Computed values

1. Be/Zr co-substituted wurtzite GaN with cation-site fractions of 4.17% Be and 4.17% Zr, unstressed, disorder represented by a single Ga44Be2Zr2N48 quasirandom cell: r2SCAN+rVV10 (remark: not checked against measurements) electromechanical coupling factor kt² 2.0 %
2. MgO [Fm-3m], F on O's site next to Sc on Mg's site, in its lowest form at each charge: r2SCAN meta-GGA (remark: the pair may not be bound; not checked against measurements) lowest principal value of the defect elastic dipole, q = +2, Fermi energy at the valence-band maximum (expansion positive) 8.9 eV, intermediate principal value of the elastic dipole tensor (positive = expansive) for charge state +2, Fermi level at the VBM 9.0 eV, largest principal elastic dipole component, q = +2, Fermi level referenced to and set at the VBM (positive sign for lattice dilation) 9.0 eV
3. β-Ga2O3 [C2/m], In_Ga–S_O complex, charge +1, spin 1/2, on the O site with 3 Ga at a mean 1.91 Å and the Ga site with 6 O at a mean 2.00 Å, about C1 symmetry, nucleus: Ga with 5 O at 1.93 to 2.08 Å and 1 S at 2.34 Å, 2.34 Å from the atom with the most spin: r2SCAN on HSE06 geometries (remark: this charge is never the stable one; the isotropic part lacks core polarization; in a test radical the isotropic part was over 25% off the all-electron value) isotropic hf interaction constant a of ⁶⁹Ga -32.3 MHz, ⁶⁹Ga anisotropic hyperfine parameter b (A∥ = a + 2b) 0.50 MHz
4. thermal atomic layer deposition of molybdenum on Mo(321) from Mo(ethylbenzene)2 with NH3 as the co-reactant, doses: 10 Pa for 2 s then 100 Pa for 10 s, with 5 s purges, PhEt: ethylbenzene: a mean-field microkinetic model on optB88-vdW//rev-vdW-DF2 (worse than guessing on published processes) (remark: this model missed its lab check; every site acts as a step edge in the model; the precursor already loosens a ligand as it lands; the model has no sink for the precursor's carbon, so any that stays limits growth; saturation is unsure, as dense layers rebuild the surface; no growth of Mo, with solid MoC favoured; that may be false, as this functional puts deposition too far uphill) net growth per cycle (GPC) of Mo at 200 °C 0.00 atoms/nm²